Calculated properties

compound & space group & system & functional & remark & base-10 logarithm of the solid solubility of hydrogen at 100 °C in atoms per matrix atom & base-10 logarithm of the solid solubility of hydrogen at 400 °C in atoms per matrix atom & base-10 logarithm of the solid solubility of hydrogen at 800 °C in atoms per matrix atom \\
\hline
hexagonal ruthenium (Ru) & P6$_3$/mmc, no. 194 & H at an interstitial site, under 1 bar of H2, if no compound forms & DFT-r2SCAN & - & -7.4 & -5.7 & -4.8 \\
trigonal divanadium nitride (V$_2$N) & P$\bar{3}$1m, no. 162 & H at an interstitial site, under 1 bar of H2, if no compound forms & RPBE on rescaled r2SCAN geometries & not checked against measurements & -5.3 & -4.7 & -4.4 \\
Ti2CN & I41/amd & interstitial H, under 1 bar of H2, if no compound forms & DFT-r2SCAN & not checked against measurements & -27.1 & -16.5 & -11.7 \\
Rh & Fm-3m & H trapped at a vacancy, vacancies in equilibrium, under 1 bar of H2, if no compound forms & RPBE on rescaled r2SCAN geometries & not checked against measurements & -24.8 & -14.9 & -10.2 \\